Calculated properties

| Compound | Case | Method | Remark | Single stable charge state over the full range of E$_{F}$ in the Si gap [e] |
|---|---|---|---|---|
| oxygen vacancy near the SiO$_{2}$/Si(111) interface | 5.3 Å into the amorphous SiO2 from interface 1, at a site bonded to 2 Si | HSE06 | one site in one model; shallow levels aren't counted | 0.00 |